r2SCAN-L run on MnFe5Pd2 in Pmmm, +2% biaxial strain in the (001) plane finished: DOS within ~0.2 eV of E_F = 0.728 states/eV per atom, spin polarization near E_F = -62.06 %, maximum local spin moment = 3.724 μB
r2SCAN meta-GGA run on AgCuHgGeTe4 in I-4, tetragonal, +1.6% strain applied along the [110] axis finished: calculated energy band gap = 0.00 eV
r2SCAN meta-GGA run on NaBBr4 in Cmcm, orthorhombic finished: hole effective mass (harmonic mean over directions) = 2.336 mₑ
PET-OMat-S (machine-learned potential) run on Sr3Cd2SnGe in C2/m, monoclinic finished: compression modulus = 30 GPa
HISS run on V3Ru2Fe2 in C2/m, monoclinic, parallel (FM) spin order finished: calculated energy band gap = 0.00 eV
r2SCAN meta-GGA run on Ni3PtAu2Cu9 in Cm (remark: doubtful) finished: formation enthalpy = 0.09 eV/atom
LDA+SOC run on 1T-TaS2 in P-3m1 finished: formation enthalpy = -1.21 eV/atom; vs experiment: TaS2 (hexagonal): formation enthalpy -354 kJ/mol (298 K)
SOGGA run on LaBiH2I4 in C2/m, monoclinic finished: hole effective mass (harmonic mean over directions) = 0.939 mₑ